First-principles data

## rhombohedral Li9Hg (R-3m)
r²SCAN, from the optical spectrum results
free-carrier plasma energy: 5.60 eV

## beta-SrCN2
r²SCAN results
remark: without LO-TO splitting
highest Γ-point phonon frequency: 2040 cm⁻¹

## Y2BiThO4 (P4/mmm)
r²SCAN results
decomposition energy ΔEd (compound minus competing phases): 18 meV atom⁻¹
DOS(EF): 0.08 per eV per atom

## tetragonal Cs2PtP2 (I4/mmm)
r²SCAN results
magnetization M: 0.00 μ_B/atom

## Nb3HTe2 (Imm2)
r²SCAN+rVV10 results
mass per unit volume: 7.64 g cm⁻³
decomposition energy ΔEd (compound minus competing phases): 106 meV atom⁻¹
cohesive energy Ec: 4.94 eV atom⁻¹
DOS(EF): 0.48 per eV per atom

## CaIn2Te3 (Immm)
a learned potential, which relaxed it where DFT didn't results
V (MLIP-relaxed): 30.54 Å^3/atom
formation energy of the structure optimised solely with a machine-learnt potential: -0.801 eV atom⁻¹
energy above the hull after geometry optimization with a machine-learning force field alone: 109 meV atom⁻¹

## tetragonal LiBi3 (P4/mmm)
r²SCAN+rVV10 results
calculated bandgap energy: 0.00 eV

## trigonal KSrCu (P-3m1)
phonons alone in r²SCAN, at 300 K results
electronic mean free path ℓ at T = 300 K calculated with r²SCAN: 30.6 nm